Computed values

rev-vdW-DF2 predicts that the transition state for N diffusion into Rh(100) (between the most favorable on-surface site and the most favorable site in the first 2.15 Å below the surface, 1.7 N atoms/nm²) has a lower of the two N vibrational frequencies perpendicular to the path (host atoms fixed) of 640 cm⁻¹ and a higher frequency of the two N modes orthogonal to the reaction coordinate in a rigid host of 657 cm⁻¹.